DFT results

Q: What does MACE-MPA-0+D3(BJ) (machine-learned potential) give for rutile tin dioxide (under +1.5% shear between [100] and [001])?
A: The lowest optical phonon frequency at Γ (imaginary shown as negative) is 99.09 cm^-1.